Calculated properties

At the r2SCAN on r2SCAN+rVV10 geometries level, an O atom (in C9H17HfN2O3; bonded to H and O, and to Hf of the surface; donating an H bond to O) of the adsorbed product of the step O-Hf(C5H5)(NMe2)2* + O3 → O-Hf(C5H5)(NMe2)(NMeCH2-OOOH)* (earlier: HfCp(NMe2)3 binds at O-H and loses NMe2 as HNMe2) on hydroxylated m-HfO2(-111) with terminal and bridging OH coverages of 2.3 and 2.3 nm⁻² (0.76 nm⁻² coverage) (remark: the product may have lower forms; less sure, as electrons probably drifted into a level that the hole pulls down) shows a Bader charge on core-ionised O, counting the hole's positive charge of -0.46 e and a change in adsorbate Bader electron population from the ground state to the core-hole state (overestimates electron transfer) of 0.20. At the r2SCAN on r2SCAN+rVV10 geometries level, an O atom (in O4Ru; bonded to Ru; one of 2 alike) of reacted RuO4 (turned into CH3O4Ru (with CH3 from the slab, on Si)) on a-SiO2 (4.1 Si-CH3/nm²) (0.69 nm⁻² coverage) (remark: one small patch, and a learned potential made the glass; other products may be lower; less sure, as electrons probably drifted into a level that the hole pulls down) shows a Bader charge on core-ionised O, counting the hole's positive charge of -0.42 e and a change in adsorbate Bader electron population from the ground state to the core-hole state (overestimates electron transfer) of 0.26.